{"formula": "aqueous [FeCl4]⁻ ion", "case": "tetrahedral, sextet", "xc": "B3LYP-D4/C-PCM with no outer waters", "Fe–Cl bond length [Å]": 2.231}